compound; symmetry; functional; calculated minimum vertical band gap [eV]
Be₃Hg₂ZnSe₆; P3m1; MS0; 0.276